| Compound | Symmetry | Method | Shear modulus [GPa] | Young's modulus [GPa] |
|---|---|---|---|---|
| Sn3Pr | #221 | r2SCAN+rVV10 | 25 | 66 |
| AlPt7 | #225 | r²SCAN | 67 | 185 |